Computed values

Compound & Symmetry & Functional & DOS at the Fermi level [per eV per atom] \\
\hline
Au-Zn compound AuZn$_{2}$ & #62 & DFT (r2SCAN) & 0.25 \\
hafnium nickel nitride (Hf$_{2}$NiN) & #63 & DFT (r2SCAN) & 0.52 \\